a CuIrS2(001) slab (C2/m, monoclinic) (12.2 Å film) was studied in BLYP, where its valence band maximum below the vacuum level equals 4.6 eV.
a Zr5Ru4Ni(110) slab (P4/mmm, tetragonal) (6.8 Å film) was studied in r²SCAN+rVV10, where its density of electronic states g(E) within roughly 0.2 eV on either side of the Fermi level equals 0.709 states/eV per atom.
Within DFT-r2SCAN, the (110) surface of PtNiAl2 (Fm-3m) (10.5 Å film) is found to have a γ_surf of 1.4 J m⁻².
Within r²SCAN+rVV10, the (110) surface of Mg4MnPd5 (P4/mmm) (6.4 Å film) (remark: not the ground state) is found to have a workfunction of 4.2 eV.
a NiCu3(11-20) slab (P-6m2, hexagonal) (6.2 Å film) was studied in DFT-HSE06 (remark: doubtful: it includes the strain energy of another functional's geometry), where its γ_surf equals 1.4 J m⁻².
The (0001) surface of Sc4Pt2Ag (R-3m) (7.4 Å film) was studied in DFT-r2SCAN, where its average nearest-neighbour interatomic distance equals 2.811 Å, its geometric slab thickness excluding atomic radii equals 5.669 Å and its shortest interatomic distance equals 2.793 Å.
A neutral silicon monovacancy (site 1 of 3) in ordered Ge0.75Si0.25 (P3, trigonal) (72-atom cell, Ge-rich) was studied in r²SCAN+SOC (remark: doubtful: it includes the strain energy of another functional's geometry), where its ΔE_f equals 2.8 eV.
Within optB88-vdW, sulfur substituting for nitrogen in Sc4Ge2N (I4/mmm, tetragonal) (1 in 5) (remark: doubtful: it includes the strain energy of another functional's geometry) is found to have a substitutional energy of 2.2 eV.